First-principles data

TiTe2 contact to monolayer ZrSe2 by r2SCAN+rVV10 with HSE06 band edges (remark: this method failed a lab check: a barrier's change between two contacts, against spectra) -> Schottky barrier to the conduction band 0.276 eV, Schottky barrier to the valence band 0.767 eV
Nb on SiGe(110) by r2SCAN with HSE06 band edges (remark: this method failed a lab check: a barrier's change between two contacts on one III–V crystal; this method failed a lab check: a barrier's change between two nitrides or other such compounds on Si or Ge) -> Schottky barrier to the conduction band 0.732 eV, Schottky barrier to the valence band 0.302 eV
FeCo (110) [Pm-3m]/MgO (100) [Fm-3m] interface, coincidence cell 2 by r2SCAN+rVV10 with HSE06 band edges (remark: this method failed a lab check: a barrier's change between two metals on one substrate) -> Schottky barrier to the conduction band 3.32 eV, Schottky barrier to the valence band 3.37 eV
RhGe on AlP(110) by r2SCAN with HSE06 band edges (remark: this method failed a lab check: a barrier's change between two contacts on one III–V crystal; this method failed a lab check: a barrier's change between two nitrides or other such compounds on Si or Ge) -> Schottky barrier to the conduction band 0.838 eV, Schottky barrier to the valence band 1.42 eV
NbP (001) [I41md]/CaIn2P2 (0001) [P63/mmc] interface by r2SCAN+rVV10 with HSE06 band edges (remark: this method failed a lab check: a barrier's change between two metals on one substrate) -> Schottky barrier to the conduction band 1.03 eV, Schottky barrier to the valence band 0.115 eV
CuZn (110) deposited on Hf-terminated SrHfO3 (101) by r2SCAN+rVV10 with HSE06 band edges -> Schottky barrier to the conduction band 2.73 eV
ThNi2 (10-10) [P6/mmm]/GeO2 (100) [P42/mnm] interface by r2SCAN+rVV10 with HSE06 band edges (remark: this method failed a lab check: a barrier's change between two metals on one substrate) -> Schottky barrier to the conduction band -0.0863 eV, Schottky barrier to the valence band 3.84 eV
Cu (100) [Fm-3m]/MgAl2O4 (100) [Fd-3m] interface by r2SCAN+rVV10 with HSE06 band edges (remark: this method failed a lab check: a barrier's change between two metals on one substrate) -> Schottky barrier to the conduction band 2.97 eV, Schottky barrier to the valence band 4.30 eV
WC (11-20) [P-6m2]/HfO2 (011) [Pbca] interface by r2SCAN+rVV10 with HSE06 band edges (remark: this method failed a lab check: a barrier's change between two metals on one substrate) -> Schottky barrier to the conduction band 1.84 eV, Schottky barrier to the valence band 4.17 eV
HfC (100) [Fm-3m]/Bi12SiO20 (100) [I23] interface by r2SCAN+rVV10 with HSE06 band edges (remark: this method failed a lab check: a barrier's change between two metals on one substrate) -> Schottky barrier to the conduction band 1.09 eV, Schottky barrier to the valence band 2.28 eV
Ti (0001) [P63/mmc]/GdNbO4 (110) [C2/c] interface, coincidence cell 3 by r2SCAN+rVV10 with HSE06 band edges (remark: this method failed a lab check: a barrier's change between two metals on one substrate; 4f levels left out) -> Schottky barrier to the conduction band 0.762 eV, Schottky barrier to the valence band 4.43 eV
P-6m2 WN(0001) on P63/mmc MoS2(0001) by r2SCAN+rVV10 with HSE06 band edges (remark: this method failed a lab check: a barrier's change between two metals on one substrate) -> Schottky barrier to the conduction band 0.563 eV, Schottky barrier to the valence band 0.883 eV
SrRuO3 (010) [Pnma]/CaSnO3 (010) [Pnma] interface by r2SCAN+rVV10 with HSE06 band edges (remark: this method failed a lab check: a barrier's change between two metals on one substrate) -> Schottky barrier to the conduction band 1.40 eV, Schottky barrier to the valence band 2.81 eV
RuAl (110) deposited on Sc2O3 (110) by r2SCAN+rVV10 with HSE06 band edges -> Schottky barrier to the conduction band 2.30 eV
Pt (100) [Fm-3m]/Sr3Sn2O7 (100) [Cmcm] interface by r2SCAN+rVV10 with HSE06 band edges (remark: this method failed a lab check: a barrier's change between two metals on one substrate) -> Schottky barrier to the conduction band 0.923 eV, Schottky barrier to the valence band 3.21 eV
Ag3Sn (100) [Pmmn]/Na2S (111) [Fm-3m] interface by r2SCAN+rVV10 with HSE06 band edges (remark: this method failed a lab check: a barrier's change between two metals on one substrate) -> Schottky barrier to the conduction band 1.86 eV, Schottky barrier to the valence band 1.73 eV